| Compound | Space group | Case | Method | Remark | Lanthanum-139 principal hyperfine constant closest to zero [MHz] | ¹³⁹La A-tensor principal component (intermediate in magnitude) [MHz] | Largest-magnitude principal value of the ¹³⁹La hyperfine tensor [MHz] |
|---|---|---|---|---|---|---|---|
| hexagonal La2O3 | P-3m1 | Co on La's site, charge -2, spin 1, about C1 symmetry, nucleus: La with 7 O at 2.36 to 2.80 Å, 4.02 Å from the atom with the most spin, mean of 2 alike | hybrid DFT (HSE06) | hardly checked against measurements for such a metal; the isotropic part lacks core polarization | 2.88 | 3.05 | 4.24 |